Q: What does PBEsol ΔSCF on r²SCAN+rVV10 geometries give for a surface Hf atom (bonded to 6 O, and to N of the adsorbate; 1.5 Å below the adsorbate-free surface's top heavy atom) beside the adsorbed product of the step O-H* + Ta(NMe2)5 → O-Ta(NMe2)4* + HNMe2 on non-crystalline HfO<sub>2</sub> carrying 6.7 OH per nm² of surface (0.84 nm⁻² coverage) (remark: its lab check passed, but had no case like this; one small patch, and a learned potential made the glass; the product may have lower forms; less sure for a transition metal in a compound)?
A: The Hf 4f7/2 binding energy shift relative to the substrate peak is 0.43 eV.